| formula | symmetry | functional | volume [Å³ per atom] |
|---|---|---|---|
| NaLi2Sc6Nb3N12 | Fmm2 | MACE-MPA-0 (machine-learned potential) | 11.3 |
| YNiGa | Pnma | SevenNet-0 (machine-learned potential) | 18.1 |
| MoSSe | Pmmn | r2SCAN+D3(BJ) | 19.3 |
| InBiO2 | R-3m | PBEsol | 16.7 |